{"formula": "FeGd3O6", "sg": "Cmc21", "xc": "Boltzmann equation in r2SCAN", "wave-like tunneling fraction of the lattice thermal conductivity at 300 K from the Boltzmann transport equation with r2SCAN [%]": 7.60, "average phonon broadening relative to mode frequency at 300 K from the BTE with the r2SCAN functional [%]": 2.09}
{"formula": "Zn4SeS3", "sg": "R3m", "case": "(11-20) surface", "xc": "r²SCAN", "γ_surf [J/m2]": 0.49}
{"formula": "SnNb2O6", "sg": "C2/c", "xc": "MPB, on r2SCAN with the gap of HSE06", "shortest wavelength with anomalous dispersion in a waveguide [nm]": 836}
{"formula": "CoF6Ru", "sg": "R-3", "xc": "r2SCAN with the gap of HSE06, with independent particles", "optical constant k of the film at 193 nm": 0.82, "n (film, λ = 193 nm)": 1.75}